Silver substituting for titanium in tetragonal SrTiO₃ (charge +1, atom: Ag with 6 O at 1.98 Å, part of the defect) was studied in HSE06 ΔSCF on r2SCAN geometries (remark: such values missed their lab check, which had only other elements; metastable, as the same atoms form a lower defect), where its core-level Ag 3d binding-energy shift (relative to Ag on Ti's site at charge -3) equals 6.26 eV.